{"formula": "CeAlSn", "sg": "I41md", "case": "-0.8% biaxial strain in the (001) plane", "xc": "PET-OMat-S (machine-learned potential)", "V/N [Å^3/atom]": 26}
{"formula": "trigonal WVS₂Te₂", "sg": "P3m1, no. 156", "case": "+4.5% biaxial strain in the (0001) plane, other dimensions held", "xc": "GGA-PBE", "DOS at the Fermi level [states/eV per atom]": 0.406, "spin polarization near the Fermi level [%]": -69.47, "maximum atom-resolved spin moment [Bohr magnetons]": 0.954}
{"formula": "InN", "sg": "F-43m", "case": "-3% biaxial strain in the (001) plane", "xc": "r²SCAN", "minimum optical phonon frequency ω_min at the Γ point (imaginary modes negative) [cm^-1]": 460.3}
{"formula": "rhombohedral Zr₂CN", "sg": "R3̄m, no. 166", "case": "+1% biaxial strain in the (0001) plane", "xc": "rev-vdW-DF2", "N(E) within ~0.2 eV of E_F [states/eV per atom]": 0.256, "⟨v_F⟩ [10⁵ m/s]": 8.030}
{"formula": "hexagonal WNbS₄", "sg": "P6̄m2, no. 187", "xc": "rVV10", "N(E) within ~0.2 eV of E_F [states/eV per atom]": 0.484}
{"formula": "hexagonal Cs₆AuCuO₂", "sg": "P6̄m2, no. 187", "case": "+1% biaxial strain in the (0001) plane", "xc": "HSEsol", "calculated band gap [eV]": 2.4}
{"formula": "rhombohedral CoNiSi₄", "sg": "R3̄m, no. 166", "case": "+3% uniaxial strain along [0001]", "xc": "rev-vdW-DF2", "N(E) within ~0.2 eV of E_F [states/eV per atom]": 0.200, "strain energy E_s [meV atom⁻¹]": 7.643, "uniaxial stress σ (positive in tension) [GPa]": 6.164}
{"formula": "YPt2InAs", "sg": "P4/nmm", "xc": "GGA-PBEsol", "ΔE_f [eV atom⁻¹]": -0.7}
{"formula": "WSTe", "sg": "P63mc", "xc": "r²SCAN", "remark": "doubtful: it includes the strain energy of another functional's geometry", "ΔE_f [eV atom⁻¹]": -0.4}
{"formula": "orthorhombic CrCS", "sg": "Pmn2₁, no. 31", "case": "+1.6% biaxial strain in the (001) plane", "xc": "GGA-PBEsol", "V/N [Å^3/atom]": 11}
{"formula": "trigonal magnesium germanium nitride", "sg": "P3m1, no. 156", "xc": "GGA-PBEsol", "remark": "doubtful: two programs disagree under PBEsol", "ΔE_f [eV atom⁻¹]": -0.5}
{"formula": "rhombohedral Bi₂AlFeO₆", "sg": "R3, no. 146", "case": "+3% uniaxial strain along [0001], other dimensions held", "xc": "GGA-PBEsol", "remark": "not the ground state", "maximum atom-resolved spin moment [Bohr magnetons]": 3.947, "strain energy E_s [meV atom⁻¹]": 4.856, "uniaxial stress σ (positive in tension) [GPa]": 4.756}
{"formula": "monoclinic RuCo₂Cu", "sg": "Cm, no. 8", "case": "-1.5% biaxial strain in the (100) plane", "xc": "GGA-PBE", "lattice parameter a [Å]": 8.680, "cell parameter along the b axis [Å]": 2.511, "c [Å]": 4.401, "mass density [g/cc]": 9.957, "avg. NN distance r_NN [Å]": 2.497, "distance from copper to the closest atom in its first coordination shell [Å]": 2.505}
{"formula": "hexagonal titanium carbide", "sg": "P6̄m2, no. 187", "xc": "GGA-PBE", "N(E) within ~0.2 eV of E_F [states/eV per atom]": 0.205, "⟨v_F⟩ [10⁵ m/s]": 2.649, "energy difference ΔE vs. the rock salt (B1) structure [meV atom⁻¹]": 680.2}
{"formula": "monoclinic Y₂Al₃BN₆", "sg": "Cm, no. 8", "xc": "GGA-PBEsol", "conduction-band effective mass [m_e]": 0.49}
{"formula": "trigonal NbMo₂N₃", "sg": "P3̄m1, no. 164", "xc": "MACE-MPA-0 (machine-learned potential)", "minimum optical phonon frequency ω_min at the Γ point (imaginary modes negative) [cm^-1]": 72.68}